DFT results

Calculations on HfMg2O4(100) [C2/m] (thickness t = 10.6 Å) with rev-vdW-DF2 yield a valence band maximum below the vacuum level of 6.53 eV. With HSE06+D3, we obtain for a 2D slab of C3N2H4I [C2/m] (1L nanosheet) a computed E_gap of 3.70 eV. With rVV10, we obtain for MnS2O6F2 [P-3] an elastic tensor component C44 of 14.35 GPa, a largest on-site spin moment of 4.362 μ_B and a Poisson's ratio (Hill) of 0.240. With HSE06+D3, we obtain for VS2N3Cl2 [P-1] an atomic volume of 19.4 Å3/atom. Calculations on Sn_Cd^× in Sn2CdPbSe4 [P2/m] (32-atom simulation cell) with r2SCAN meta-GGA yield a mean outward relaxation of the nearest neighbours around the defect of 0.086 angstrom and a largest displacement of a host atom of 0.120 angstrom. Calculations on ZrRhAs [F-43m] with PET-MAD-S 1.6 (machine-learned potential) yield a polycrystalline longitudinal sound velocity of 5.234 km/s, a polycrystalline shear wave velocity of 2.570 km/s and an elastic-constant Debye temperature T_D of 322.9 K. Calculations on a neutral O vacancy (6-fold site) in Ca6InO8 [Fm-3m] (30-atom cell) with GGA-PBEsol yield a density of states within about 0.4 eV of the Fermi energy of 0.024 states/eV per atom. Calculations on 2H-AlCuO2 with SCAN0 yield a computed largest energy gap near the Fermi level of 4.695 eV and a computed energy gap between occupied and unoccupied states of 4.695 eV. With r2SCAN meta-GGA, we obtain for Zn5MnHf6(001) [Immm] (thickness t = 13.7 Å) an E_vac − E_F of 4.42 eV. Calculations on the (100) surface of CoPt4Cu5 [P-1] (8.5 Å film) with r²SCAN+rVV10 yield a density of states within about 0.2 eV of the Fermi energy of 0.556 states/eV per atom, a spin polarization ratio near the Fermi energy of -21.10 % and a largest on-site spin moment of 2.263 μ_B. Calculations on PtY2Si(001) [P21/m] (thickness t = 7.3 Å) with r2SCAN meta-GGA (remark: doubtful) yield an E_vac − E_F of 2.50 eV. With r2SCAN meta-GGA, we obtain for P substituting for Te (2-fold site) in Ga2Te3 [I41md] (1 in 18) a net spin magnetisation per cell of 1 μ_B and a largest on-site spin moment of 0.460 μ_B. Calculations on AlPd8Fe2(100) [C2/m] (thickness t = 19.8 Å) with GGA-PBEsol yield a net magnetization of 0.73 μB per atom. Calculations on 1T-VS2 [P-3m1] with r²SCAN+D3(BJ) yield a computed E_gap of 0.00 eV. With SevenNet-l3i5 (machine-learned potential), we obtain for PdBa2Se [R-3m] a bulk modulus B of 28 GPa. With r2SCAN meta-GGA, we obtain for Cr_As in famatinite-type Cu3AsSe4 (substituted fraction x = 1/4) a substitutional energy of -1.11 eV. Calculations on Pt_Pd (site 1 of 5) in Ag5Pd7 [Pmm2] (substituted fraction x = 1/21) with r2SCAN meta-GGA yield a unit cell dimension a of 2.805 angstrom, a cell parameter along the b axis of 8.418 angstrom, a lattice constant c of 8.026 angstrom, a ⟨d_NN⟩ (dopant site, 12-fold coordination) of 2.820 angstrom and an atomic volume change ΔΩ/Ω_0 of 0.041 %. Calculations on Pd2Cr3(110) [I4/mmm] (thickness t = 3.9 Å) with MACE-MPA-0 (machine-learned potential) yield an E_surf of 1.61 J m-2. Calculations on Zr3Hf2N4(10-11) [P-3m1] (thickness t = 10.9 Å) with MACE-MPA-0 (machine-learned potential) yield an E_surf of 2.06 J m-2. Calculations on SnIrMnTi(110) [F-43m] (thickness t = 8.7 Å) with r²SCAN+rVV10 (remark: doubtful) yield an E_vac − E_F of 4.36 eV. With r2SCAN meta-GGA, we obtain for N_O (next to 2 Te) in Rb2TeO4 [I4/mmm] (substituted fraction x = 1/20) a substitutional energy of 4.57 eV. Calculations on ZnSc6Te2(10-10) [P-62m] (thickness t = 13.3 Å) with BEEF-vdW yield a density of states within about 0.2 eV of the Fermi energy of 1.297 states/eV per atom. With OFR2, we obtain for Al2Au3(0001) [R-3m] (thickness t = 10.3 Å) (remark: doubtful: it includes the strain energy of another functional's geometry) an E_surf of 0.95 J m-2. With GGA-PBEsol, we obtain for Na5BrI4 [I4/mmm] (remark: without LO-TO splitting) a top zone-centre optical mode of 181 cm⁻¹.